Simulation summary

With RPBE, we obtain for tin zinc sulfide (SnZnS$_2$) [P4/mmm, tetragonal] a cell volume per atom of 20.3 A^3/atom. With DFT (PBEsol), we obtain for Hf2ZrNb2N5 [R3m] an a of 3.151 Å, a c-axis lattice parameter of 38.64 Å, a calculated density of 10.55 g/cc and a mean nearest-neighbor separation of 2.215 Å. With MACE-MPA-0 (machine-learned potential), we obtain for ScBiFe2O6 [R3] an elastic tensor component C$_{44}$ of 51.07 GPa. With SCAN, we obtain for a two-dimensional crystal of lead tin chloride (PbSnCl$_4$) an electron affinity χ of 4.38 eV. With optB86b-vdW, we obtain for TaMoC2 [P4/mmm] a θ$_D$^el of 624.1 K. Calculations on CaGa4O7 [C2/c] (-1% biaxial strain in the (001) plane) with DFT (PBE) yield a CBM effective mass of 0.36 m₀. With DFT-LDA, we obtain for InN [F-43m] an energy difference ΔE with respect to the wurtzite phase of 10.91 meV per atom, a shear modulus (VRH average) of 55.34 GPa, an E$_{Hill}$ of 147.2 GPa, a ν$_H$ of 0.330, an empirically estimated Vickers hardness of 8.357 GPa and a longitudinal sound speed in the polycrystalline material of 5.583 km s⁻¹. When InN (P63mc) is measured, the Vickers hardness is 11.2 GPa. With DFT (PBEsol), we obtain for NbAsF [Cmmm, orthorhombic] a calculated band gap of 0.00 eV.